Relaxed structures from a DFT study of an As vacancy near the interface of Al2O3 on cation-terminated In0.5Ga0.5As(001)

They can include metastable forms and reference structures, such as a clean host or a free molecule. Learned potentials proposed many of the starting structures, and made any amorphous part.

A periodic cell (Al58As47Ga28H2In28O98, charge +2, net moment 1 μB), relaxed in r2SCAN:
261
Lattice="11.849 0 0 0 11.7451 0 0.4268 0.5867 31.418" pbc="T T T"
In 0.475 0.132 0.03
In 6.553 5.633 0.002
Ga 9.119 3.148 0.093
O 7.889 10.612 0.124
Ga 2.661 3.327 0.21
In 11.461 6.634 0.266
In 6.156 0.092 0.439
Ga 8.996 9.302 0.831
Ga 2.933 9.205 0.856
As 4.402 4.766 1.51
As 7.667 1.839 1.667
As 10.279 4.742 1.656
As 7.557 7.489 1.733
As 1.698 1.69 1.811
As 1.563 7.519 1.851
As 10.563 10.817 1.877
As 4.447 10.672 2.007
In 0.071 3.246 3.088
In 5.942 3.305 3.067
Ga 9.043 0.399 3.218
Ga 3.139 6.127 3.162
Ga 8.912 6.11 3.225
In 6.035 9 3.252
In 0.104 9.182 3.322
Ga 3.037 0.403 3.378
As 1.719 4.668 4.604
As 7.659 10.577 4.622
As 4.481 1.846 4.732
As 10.339 1.883 4.715
As 7.559 4.658 4.693
As 4.36 7.646 4.718
As 10.319 7.619 4.668
As 1.696 10.651 4.811
In 6.066 0.287 6.117
Ga 3.033 3.262 6.133
In 0.122 6.145 6.056
In 6.018 6.192 6.123
Ga 8.986 9.12 6.115
In 11.913 0.418 6.215
Ga 8.954 3.253 6.184
Ga 3.073 9.177 6.173
As 4.431 4.68 7.63
As 10.357 4.757 7.616
As 1.644 7.69 7.57
As 7.596 7.679 7.601
As 4.438 10.622 7.641
As 10.337 10.591 7.608
As 7.616 1.761 7.65
As 1.691 1.896 7.737
Ga 3.339 6.485 8.77
Ga 8.976 6.219 9.038
Ga 3.034 0.308 9.095
Ga 8.989 0.29 9.087
In 6.062 3.259 9.131
In 6.03 9.146 9.095
In 11.909 9.133 9.095
In 11.868 3.331 9.209
As 10.356 7.599 10.544
As 1.675 10.574 10.546
As 4.446 1.749 10.557
As 10.348 1.734 10.62
As 7.684 4.722 10.551
As 4.451 7.608 10.589
As 7.658 10.547 10.579
Ga 8.978 3.216 12.047
In 11.891 6.009 11.974
Ga 2.982 9.046 11.971
In 11.93 0.227 12.078
In 6.077 0.271 12.056
In 6.097 6.133 12.057
Ga 8.982 9.034 12.051
Ga 3.299 2.929 12.321
As 1.651 7.536 13.443
As 4.393 10.483 13.356
As 7.624 1.802 13.515
As 4.449 4.684 13.507
As 10.323 10.472 13.513
As 1.611 1.771 13.557
As 10.357 4.605 13.566
As 7.657 7.593 13.58
Ga 3.088 11.962 14.795
Ga 8.998 0.282 14.911
In 5.994 9.141 14.917
Ga 3.033 6.118 14.955
In 11.812 8.92 15.033
In 5.989 3.176 15.068
Ga 9.027 6.084 15.079
In 11.919 3.233 15.187
As 1.598 10.647 16.195
As 4.499 1.448 16.348
As 7.461 10.772 16.314
As 4.503 7.551 16.374
As 10.378 1.553 16.517
As 7.67 4.549 16.537
As 1.781 4.713 16.516
As 10.391 7.426 16.694
Ga 2.915 9.039 17.422
Ga 8.769 9.121 17.501
Ga 3.078 2.893 17.646
In 6.428 6.444 17.811
In 0.445 0.45 18.042
Ga 8.898 2.802 18.029
O 1.528 8.009 18.149
In 6.098 0.39 18.325
In 0.527 6.19 18.359
O 7.381 8.175 18.378
O 1.62 2.113 18.576
O 7.871 1.487 18.929
O 4.354 3.333 18.93
H 9.666 3.72 19.01
O 2.828 10.031 19.076
O 8.762 10.174 19.111
O 3.371 6.021 19.5
O 4.338 0.706 19.588
Al 1.365 8.997 19.591
O 5.748 10.266 19.661
O 0.75 4.611 19.772
Al 4.584 4.838 19.787
O 6.075 5.834 19.785
Al 7.242 9.302 19.765
O 11.51 9.33 19.82
O 11.684 11.757 19.962
Al 1.168 2.939 20.079
Al 10.208 10.643 20.134
Al 4.054 10.793 20.149
O 11.815 6.946 20.462
Al 4.4 2.244 20.586
Al 8.037 1.47 20.761
O 11.477 2.497 20.809
O 6.298 2.198 20.886
O 2.287 8.32 20.937
Al 3.12 6.813 20.994
O 9.598 0.483 21.114
O 2.626 2.923 21.082
O 7.217 8.209 21.187
Al 0.487 5.503 21.262
Al 11.025 8.334 21.332
O 4.776 4.019 21.367
Al 6.223 6.713 21.363
O 9.607 9.529 21.398
O 8.59 3.094 21.493
Al 11.443 0.852 21.655
O 3.215 10.612 21.789
Al 10.317 3.284 21.943
Al 6.733 3.683 21.907
O 7.366 11.917 21.918
O 2.152 5.658 21.989
O 4.575 6.926 21.977
O 4.331 1.181 22.166
O 10.986 4.903 22.237
O 6.954 5.432 22.35
O 1.277 0.92 22.384
Al 3.095 4.073 22.439
O 9.922 7.384 22.463
Al 8.519 8.546 22.494
O 0.361 9.048 22.511
Al 2.18 9.242 22.466
Al 6.008 1.073 22.622
Al 8.999 11.488 22.816
Al 2.896 12.092 22.824
O 10.882 11.431 23.03
O 11.036 2.296 23.233
O 6.542 2.687 23.354
Al 10.306 6.028 23.494
O 1.628 3.743 23.601
O 2.905 8.093 23.629
O 4.187 4.744 23.691
O 8.575 9.955 23.666
Al 1.078 2.052 23.795
Al 3.829 6.552 23.803
O 7.624 7.678 23.824
Al 11.831 10.216 23.814
O 8.853 1.168 23.95
Al 7.303 5.977 24.038
O 1.82 10.329 24.056
O 8.976 5.164 24.23
O 2.826 1.285 24.355
O 11.784 6.357 24.436
O 6.191 12.199 24.381
Al 7.347 1.778 24.611
Al 1.21 5.101 24.729
O 5.304 6.795 24.735
Al 10.338 1.667 24.894
Al 8.195 8.929 25.095
Al 2.43 8.978 25.094
O 12.116 1.445 25.231
Al 5.064 4.655 25.242
O 6.827 4.776 25.247
O 11.045 9.546 25.234
O 2.661 5.932 25.251
O 6.376 9.534 25.39
O 9.493 7.551 25.545
Al 8.562 4.133 25.706
Al 11.43 7.764 25.701
O 10.261 3.347 25.772
Al 3.718 1.461 25.882
Al 5.419 8.148 25.89
Al 6.095 11.213 25.855
O 4.652 3.025 25.967
O 7.85 2.515 26.081
O 1.271 8.311 26.211
O 3.754 8.751 26.216
O 1.059 4.299 26.31
O 9.771 12.234 26.267
O 4.592 11.8 26.544
O 8.613 9.687 26.696
Al 10.307 10.497 26.695
Al 0.76 1.045 26.841
O 4.559 5.357 26.913
Al 2.644 5.102 27.021
O 2.415 1.489 27.122
Al 11.438 3.664 27.083
Al 9.398 6.644 27.053
O 11.162 6.568 27.051
O 6.591 7.468 27.087
O 12.116 11.171 27.06
O 6.965 12.04 27.206
O 8.757 5.027 27.254
Al 8.48 1.258 27.36
Al 2.621 8.094 27.597
Al 4.885 3.66 27.736
O 11.575 2.072 27.873
O 1.942 6.449 27.985
Al 7.649 8.825 28.036
Al 5.619 6.327 28.131
O 3.128 3.808 28.214
O 10.836 9.449 28.214
Al 5.429 12.102 28.349
Al 12.13 6.207 28.446
O 4.184 7.562 28.417
O 4.937 2.09 28.475
O 6.301 4.606 28.48
O 8.883 7.451 28.47
O 6.081 9.711 28.454
O 8.858 2.649 28.55
Al 12.221 10.419 28.621
Al 3.103 1.954 28.75
Al 8.046 4.205 28.715
O 11.759 4.498 28.683
O 1.969 9.522 28.695
O 9.243 12.03 28.81
O 3.725 11.903 29.148
Al 10.537 1.434 29.212
Al 5.208 8.567 29.436
Al 10.008 8.469 29.458
O 8.449 9.483 29.536
O 11.452 7.181 29.685
O 11.751 11.785 29.716
O 6.2 7.113 29.751
Al 3.034 10.474 29.758
Al 8.077 11.145 29.775
O 6.529 12.029 29.832
O 1.752 2.149 29.931
Al 0.649 3.544 30.007
O 8.347 4.745 30.436
O 10.907 2.685 30.578
O 4.193 9.387 30.595
H 4.17 3.304 30.688
O 1.487 4.667 31.067
O 10.484 8.826 31.182
O 2.149 10.793 31.25

A periodic cell (Al58As47Ga28H2In28O98, charge +3), relaxed in r2SCAN:
261
Lattice="11.849 0 0 0 11.7451 0 0.4268 0.5867 31.418" pbc="T T T"
In 0.477 0.124 0.016
Ga 9.121 3.136 0.08
O 7.89 10.605 0.116
Ga 2.653 3.317 0.183
In 11.473 6.61 0.249
In 6.157 0.081 0.427
Ga 2.937 9.193 0.845
Ga 8.998 9.29 0.81
As 4.4 4.756 1.484
As 10.279 4.73 1.644
As 7.67 1.822 1.654
As 7.56 7.478 1.717
As 1.703 1.678 1.796
As 1.572 7.496 1.829
As 10.563 10.804 1.861
As 4.453 10.658 1.997
In 5.935 3.286 3.024
In 0.066 3.226 3.058
Ga 3.154 6.117 3.136
Ga 9.04 0.379 3.198
Ga 8.912 6.097 3.202
In 6.038 8.984 3.233
In 0.098 9.149 3.278
Ga 3.041 0.39 3.353
As 1.719 4.657 4.568
As 7.66 10.556 4.612
As 4.491 1.828 4.707
As 10.335 1.866 4.694
As 7.539 4.646 4.654
As 4.367 7.63 4.709
As 10.316 7.604 4.654
As 1.707 10.603 4.76
In 0.142 6.142 6.016
In 6.067 0.269 6.096
In 11.911 0.345 6.132
Ga 8.917 3.239 6.126
Ga 3.051 3.269 6.075
In 6.026 6.179 6.107
Ga 8.987 9.101 6.1
Ga 3.079 9.16 6.152
As 7.613 1.747 7.633
As 1.746 1.805 7.639
As 4.428 4.669 7.614
As 10.323 4.764 7.552
As 1.648 7.676 7.56
As 7.61 7.654 7.603
As 4.448 10.597 7.63
As 10.332 10.576 7.599
Ga 3.36 6.489 8.745
In 11.631 2.96 8.827
Ga 3.055 0.271 9.096
Ga 8.957 0.254 9.078
In 6.058 3.244 9.105
Ga 8.96 6.182 9.053
In 6.026 9.115 9.086
In 11.927 9.137 9.073
As 10.329 7.64 10.528
As 1.668 10.579 10.545
As 10.311 1.694 10.638
As 4.445 1.751 10.551
As 7.65 4.723 10.551
As 4.437 7.598 10.595
As 7.619 10.546 10.579
Ga 8.955 3.244 12.027
Ga 3.006 9.089 11.959
In 11.943 0.226 12.096
In 6.08 0.296 12.065
In 6.095 6.154 12.077
Ga 8.952 9.073 12.056
Ga 3.351 2.909 12.36
In 11.636 6.417 12.389
As 4.402 10.51 13.368
As 7.632 1.828 13.521
As 4.45 4.703 13.524
As 10.32 10.487 13.525
As 1.608 1.801 13.555
As 10.32 4.589 13.619
As 7.656 7.611 13.596
As 1.717 7.657 13.556
Ga 3.093 11.995 14.801
Ga 8.998 0.303 14.923
In 6 9.167 14.936
Ga 3.049 6.12 15.011
In 5.995 3.198 15.09
Ga 8.996 6.099 15.134
In 11.805 9.006 15.132
In 11.939 3.245 15.23
As 1.621 10.703 16.235
As 7.462 10.799 16.328
As 4.506 1.465 16.358
As 4.513 7.577 16.394
As 10.378 1.567 16.53
As 7.655 4.567 16.576
As 1.783 4.732 16.553
As 10.386 7.445 16.723
Ga 2.922 9.061 17.443
Ga 8.765 9.145 17.522
Ga 3.086 2.901 17.668
In 6.423 6.47 17.844
In 0.443 0.476 18.075
Ga 8.905 2.815 18.056
O 1.52 8.039 18.149
In 6.1 0.408 18.356
In 0.538 6.214 18.401
O 7.377 8.202 18.392
O 1.617 2.138 18.586
O 7.878 1.501 18.94
O 4.363 3.348 18.938
H 9.679 3.744 19.019
O 2.83 10.046 19.089
O 8.759 10.201 19.121
O 3.365 6.031 19.506
O 4.329 0.723 19.588
Al 1.362 9.018 19.603
O 5.751 10.291 19.672
O 0.747 4.624 19.791
Al 4.581 4.85 19.802
O 6.071 5.848 19.801
Al 7.244 9.325 19.788
O 11.504 9.34 19.822
O 11.689 11.766 19.983
Al 1.166 2.953 20.097
Al 10.207 10.66 20.151
Al 4.054 10.811 20.166
O 11.814 6.956 20.471
Al 4.399 2.253 20.601
Al 8.037 1.479 20.778
O 11.471 2.508 20.812
O 6.296 2.204 20.891
O 2.284 8.328 20.939
Al 3.116 6.821 21.005
O 9.597 0.494 21.125
O 2.628 2.932 21.088
O 7.211 8.222 21.199
Al 0.481 5.513 21.285
Al 11.021 8.345 21.34
O 4.775 4.025 21.377
Al 6.221 6.725 21.382
O 9.601 9.538 21.402
O 8.586 3.104 21.501
Al 11.439 0.872 21.681
O 3.215 10.615 21.795
Al 6.731 3.69 21.919
O 7.362 11.919 21.922
Al 10.312 3.296 21.952
O 2.15 5.666 21.999
O 4.57 6.93 21.985
O 4.329 1.178 22.168
O 10.977 4.913 22.25
O 1.279 0.929 22.391
Al 3.091 4.08 22.449
O 6.948 5.439 22.362
O 9.922 7.393 22.466
Al 8.518 8.554 22.504
O 0.361 9.06 22.511
Al 2.18 9.246 22.472
Al 6.004 1.073 22.632
Al 8.996 11.493 22.827
Al 2.893 12.09 22.835
O 10.879 11.437 23.041
O 11.036 2.292 23.229
O 6.535 2.688 23.36
Al 10.294 6.042 23.509
O 1.625 3.749 23.604
O 2.905 8.096 23.633
O 4.186 4.744 23.701
O 8.576 9.962 23.674
Al 1.086 2.057 23.804
Al 3.83 6.555 23.817
O 7.627 7.685 23.829
Al 11.833 10.223 23.82
O 8.847 1.177 23.953
Al 7.282 5.989 24.056
O 1.825 10.338 24.058
O 8.966 5.173 24.239
O 6.188 0.455 24.386
O 2.827 1.289 24.361
O 11.785 6.366 24.435
Al 7.341 1.781 24.62
Al 1.209 5.111 24.732
O 5.32 6.801 24.727
Al 10.337 1.666 24.894
Al 8.199 8.932 25.101
Al 2.434 8.984 25.098
O 12.116 1.45 25.234
Al 5.066 4.628 25.244
O 11.047 9.547 25.236
O 6.823 4.768 25.253
O 2.661 5.939 25.254
O 6.381 9.536 25.393
O 9.498 7.552 25.543
Al 8.561 4.132 25.704
Al 11.435 7.769 25.703
O 10.261 3.346 25.766
Al 3.718 1.452 25.889
Al 5.426 8.149 25.89
Al 6.095 11.211 25.858
O 4.656 3.01 25.972
O 7.849 2.515 26.09
O 1.276 8.314 26.213
O 3.76 8.749 26.215
O 1.062 4.3 26.31
O 9.772 12.232 26.264
O 4.591 11.791 26.551
O 8.617 9.685 26.702
Al 10.308 10.496 26.697
Al 0.76 1.044 26.843
O 4.562 5.347 26.906
Al 2.648 5.099 27.021
Al 9.402 6.638 27.048
O 11.167 6.564 27.044
O 2.415 1.484 27.127
Al 11.438 3.661 27.076
O 6.598 7.462 27.083
O 12.116 11.169 27.059
O 6.964 12.039 27.206
O 8.762 5.021 27.254
Al 8.48 1.252 27.357
Al 2.625 8.09 27.594
Al 4.888 3.655 27.74
O 11.577 2.072 27.875
O 1.947 6.446 27.985
Al 7.656 8.815 28.038
Al 5.625 6.321 28.122
O 3.13 3.804 28.216
O 10.842 9.441 28.212
Al 5.428 12.1 28.347
Al 12.135 6.201 28.436
O 4.191 7.556 28.41
O 4.939 2.087 28.481
O 6.305 4.6 28.479
O 8.889 7.442 28.467
O 6.094 9.705 28.458
O 8.867 2.639 28.555
Al 12.225 10.414 28.616
Al 8.051 4.197 28.709
O 11.755 4.495 28.677
O 1.973 9.518 28.692
Al 3.106 1.95 28.751
O 9.244 12.018 28.802
Al 10.529 1.433 29.204
O 3.726 11.901 29.152
Al 5.213 8.56 29.431
Al 10.017 8.459 29.454
O 8.458 9.471 29.543
O 6.205 7.106 29.744
O 11.456 7.171 29.676
O 11.75 11.781 29.71
Al 3.037 10.468 29.754
Al 8.076 11.132 29.765
O 6.53 12.022 29.826
O 1.757 2.15 29.936
Al 0.644 3.538 29.996
O 8.35 4.735 30.432
O 10.908 2.677 30.576
O 4.197 9.381 30.589
H 4.178 3.298 30.679
O 1.478 4.664 31.06
O 10.495 8.809 31.181
O 2.151 10.784 31.248
In 6.987 6.209 31.403

A periodic cell (Al58As47Ga28H2In28O98, charge -3), relaxed in r2SCAN:
261
Lattice="11.849 0 0 0 11.7451 0 0.4268 0.5867 31.418" pbc="T T T"
In 0.481 0.138 0.125
Ga 9.073 3.164 0.107
In 6.511 5.68 0.056
O 7.877 10.63 0.144
Ga 2.666 3.378 0.272
In 11.406 6.648 0.302
In 6.128 0.096 0.482
Ga 2.916 9.208 0.897
Ga 8.97 9.312 0.885
As 4.36 4.81 1.532
As 7.63 1.863 1.674
As 10.234 4.744 1.673
As 1.671 1.747 1.847
As 7.517 7.522 1.771
As 1.527 7.526 1.859
As 10.541 10.821 1.908
As 4.414 10.686 2.04
In 5.895 3.332 3.116
In 11.88 3.276 3.188
Ga 3.076 6.137 3.243
Ga 9.019 0.42 3.26
Ga 8.863 6.124 3.282
In 5.991 9.015 3.34
Ga 2.995 0.43 3.431
In 0.08 9.183 3.385
As 7.631 10.603 4.648
As 1.681 4.686 4.684
As 7.471 4.701 4.716
As 10.292 7.613 4.691
As 4.443 1.867 4.766
As 10.289 1.888 4.756
As 4.311 7.652 4.764
As 1.659 10.674 4.829
In 6.03 0.307 6.186
Ga 8.882 3.294 6.213
In 11.928 6.179 6.195
Ga 8.956 9.123 6.162
Ga 2.997 9.183 6.244
In 11.891 0.43 6.3
Ga 3.02 3.272 6.265
In 5.916 6.177 6.264
As 10.277 4.721 7.622
As 1.641 7.717 7.629
As 7.572 7.687 7.622
As 10.298 10.585 7.642
As 7.571 1.791 7.688
As 4.4 10.632 7.67
As 1.61 1.92 7.794
As 4.301 4.759 7.759
Ga 8.956 0.291 9.143
Ga 9.008 6.258 9.108
In 6.013 9.153 9.138
Ga 3.008 0.35 9.153
In 5.95 3.262 9.177
Ga 2.864 6.249 9.237
In 11.811 9.047 9.169
In 11.878 3.505 9.367
As 7.671 4.694 10.549
As 4.488 7.606 10.549
As 1.674 10.517 10.545
As 10.348 1.719 10.573
As 7.637 10.549 10.599
As 4.336 1.819 10.66
As 10.499 7.386 10.692
In 1.351 5.209 11.167
Ga 9.047 8.937 11.943
In 6.037 0.319 12.033
Ga 3.015 8.96 11.982
In 11.962 0.248 12.052
Ga 9.091 3.264 12.065
In 6.076 6.124 12.053
Ga 2.932 3.329 12.168
As 1.632 7.307 13.247
As 10.613 4.778 13.316
As 4.421 10.449 13.348
As 10.358 10.411 13.447
As 7.695 1.775 13.485
As 1.696 1.714 13.564
As 4.554 4.595 13.562
As 7.714 7.538 13.559
Ga 3.11 6.106 14.838
In 11.887 8.773 14.834
Ga 3.089 11.89 14.777
Ga 9.048 11.961 14.849
Ga 9.148 5.947 14.93
In 6.031 9.07 14.856
In 11.882 3.208 14.983
In 6.081 3.125 15.052
As 1.594 10.536 16.154
As 4.519 1.412 16.328
As 7.501 10.707 16.279
As 1.823 4.628 16.382
As 4.527 7.516 16.368
As 10.403 1.54 16.46
As 7.765 4.491 16.53
As 10.422 7.377 16.608
Ga 2.915 8.98 17.406
Ga 8.806 9.055 17.456
Ga 3.089 2.872 17.588
In 6.473 6.384 17.737
In 0.463 0.425 17.943
Ga 8.935 2.763 17.98
In 0.531 6.094 18.134
In 6.108 0.357 18.225
O 1.57 7.904 18.181
O 7.43 8.104 18.372
O 1.645 2.079 18.574
O 7.867 1.46 18.92
O 4.348 3.304 18.938
H 9.726 3.571 19.049
O 2.804 9.978 19.088
O 8.773 10.121 19.108
O 3.413 6.005 19.508
O 4.363 0.666 19.619
Al 1.353 8.898 19.589
O 0.746 4.624 19.728
Al 7.24 9.259 19.708
O 5.732 10.188 19.659
Al 4.62 4.819 19.756
O 6.113 5.806 19.777
O 11.52 9.33 19.836
O 11.677 11.756 19.912
Al 1.182 2.951 20.032
Al 10.214 10.627 20.089
Al 4.051 10.748 20.115
Al 4.399 2.231 20.547
O 11.861 7.003 20.522
Al 8.046 1.47 20.722
O 11.519 2.494 20.837
O 6.307 2.2 20.892
Al 3.143 6.805 20.979
O 2.318 8.316 20.966
O 9.613 0.494 21.099
O 2.623 2.929 21.074
Al 0.506 5.522 21.206
O 7.24 8.2 21.179
Al 6.237 6.705 21.328
Al 11.042 8.355 21.35
O 4.79 4.024 21.363
O 9.631 9.57 21.43
O 8.603 3.095 21.494
Al 11.475 0.811 21.564
O 3.226 10.629 21.805
Al 10.336 3.28 21.932
Al 6.741 3.691 21.884
O 7.384 11.931 21.915
O 2.17 5.655 21.981
O 4.595 6.935 21.98
O 4.335 1.229 22.18
O 11 4.914 22.199
O 6.973 5.441 22.344
O 1.274 0.923 22.383
Al 3.113 4.074 22.416
O 9.917 7.403 22.478
Al 8.518 8.565 22.484
O 0.374 9.07 22.534
Al 2.193 9.259 22.465
Al 6.021 1.103 22.584
Al 9.026 11.489 22.779
Al 2.908 12.127 22.807
O 10.907 11.462 23.016
O 11.035 2.381 23.293
O 6.563 2.708 23.344
Al 10.326 6.02 23.455
O 1.643 3.747 23.604
O 2.911 8.111 23.639
O 4.189 4.761 23.687
O 8.573 9.972 23.666
Al 1.044 2.069 23.775
Al 3.829 6.566 23.773
O 7.619 7.695 23.829
Al 11.842 10.247 23.818
O 8.881 1.155 23.943
Al 7.336 5.985 24.019
O 1.82 10.341 24.084
O 8.998 5.18 24.235
O 6.204 0.47 24.366
O 2.822 1.295 24.356
O 11.774 6.36 24.44
Al 7.375 1.779 24.572
Al 1.207 5.102 24.718
O 5.274 6.816 24.746
Al 10.334 1.698 24.907
Al 2.42 8.983 25.1
Al 8.187 8.952 25.089
O 12.114 1.448 25.233
Al 5.06 4.708 25.242
O 6.828 4.817 25.242
O 2.647 5.943 25.245
O 11.041 9.573 25.235
O 6.361 9.56 25.386
O 9.484 7.587 25.564
Al 8.555 4.157 25.722
Al 11.413 7.776 25.701
O 10.253 3.372 25.815
Al 3.718 1.493 25.876
Al 5.404 8.172 25.888
Al 6.103 11.249 25.852
O 7.854 2.53 26.034
O 4.642 3.067 25.963
O 1.256 8.322 26.216
O 3.739 8.767 26.231
O 9.767 0.517 26.291
O 1.049 4.31 26.309
O 4.598 11.834 26.534
O 8.596 9.725 26.684
Al 10.298 10.523 26.693
Al 0.767 1.057 26.838
O 4.537 5.395 26.912
Al 2.629 5.124 27.014
O 2.417 1.511 27.12
Al 11.442 3.673 27.108
O 11.148 6.584 27.062
Al 9.383 6.679 27.068
O 6.567 7.499 27.09
O 12.124 11.183 27.069
O 6.972 12.067 27.213
O 8.712 5.079 27.258
Al 8.472 1.318 27.382
Al 2.611 8.11 27.612
Al 4.862 3.691 27.737
O 11.568 2.068 27.875
O 1.922 6.467 27.983
Al 7.623 8.876 28.032
Al 5.593 6.368 28.148
O 3.111 3.831 28.205
O 10.824 9.475 28.209
O 4.162 7.581 28.439
O 6.037 9.74 28.429
Al 5.432 12.123 28.36
O 4.924 2.113 28.463
O 8.697 2.71 28.519
O 6.248 4.658 28.493
Al 12.113 6.225 28.468
O 8.86 7.502 28.47
Al 12.232 10.413 28.622
Al 7.987 4.269 28.736
O 11.757 4.51 28.694
O 1.977 9.535 28.702
Al 3.091 1.976 28.764
O 9.267 12.109 28.853
O 3.72 11.919 29.142
Al 10.656 1.369 29.267
Al 5.196 8.599 29.447
Al 9.983 8.511 29.468
O 8.434 9.557 29.498
O 11.435 7.219 29.687
O 11.802 11.754 29.741
O 6.199 7.158 29.753
Al 3.033 10.5 29.785
Al 8.093 11.213 29.809
O 6.524 12.051 29.84
O 1.715 2.145 29.908
Al 0.644 3.556 30.04
O 8.321 4.8 30.438
O 10.896 2.685 30.561
O 4.189 9.413 30.606
H 4.099 3.287 30.697
O 1.494 4.695 31.05
O 10.435 8.852 31.182
O 2.15 10.811 31.265
